DFT results

Ga2Se3 in Pnma by r²SCAN+rVV10 => E_form -0.59 eV per atom; vs experiment: Ga2Se3 (phase not stated): formation enthalpy = -406 kJ/mol, or -0.8416 eV/atom
rhombohedral KTcCl6 in R-3m, +3.38% shear deformation between [1-100] and [11-20] by PBEsol => density of states within about 0.2 eV of the Fermi energy 1.297 states/eV per atom, E_strained − E_unstrained 0.197 meV atom⁻¹, shear stress 0.093 GPa
MnCo2Pb in Fm-3m, -0.75% uniaxial strain along [001] by r²SCAN => volume 14.0 Å³/atom
GaInAl2N4 in C2/m, +1.5% uniaxial strain along [001] by CAM-B3LYP => computed minimum direct band gap 6.535 eV
monoclinic C14H8S6 in P21/c, pressurized to 1 GPa by PET-OMat-S+D3(BJ) (machine-learned potential) (remark: without LO-TO splitting) => highest Γ-point phonon frequency 3193 cm⁻¹
triclinic ZnGaAlSe3Te in P1 by PBEsol => computed bandgap 1.55 eV
trigonal AuCuIn2Bi4 in P3m1 by PET-MAD-S 1.6 (machine-learned potential) => G_H 14.57 GPa, Hill-averaged Young's modulus 40.41 GPa, C11 78.35 GPa, C12 51.58 GPa, C13 50.56 GPa, C33 73.80 GPa
trigonal Ru5Ni2Si2Ge2 in P3m1 by MACE-MPA-0 (machine-learned potential) => C44 14.54 GPa, Voigt-Reuss-Hill Poisson ratio ν_VRH 0.428, longitudinal sound speed in the polycrystalline material 5.412 km/s, shear sound speed (polycrystalline) 1.924 km/s, θ_D from the mean sound velocity 271.9 K
GeSiO4 in P1 by AM05 (remark: doubtful: it includes the strain energy of another functional's geometry) => energy per atom referenced to the Cm-ordered phase with 75% unlike pairs 2.077 meV atom⁻¹
monoclinic MnS6F2 in C2/m by LDA+U => net spin moment 0.56 Bohr magnetons per atom
orthorhombic CoPtSn8 in C222 by r²SCAN => lattice parameter a 6.349 Å, lattice constant b 11.45 Å, lattice constant c 6.310 Å, volumetric mass density 8.718 g/cc, avg. NN distance r_NN 2.695 Å
CsOsF6 in R-3m by r²SCAN+SOC => computed bandgap 1.78 eV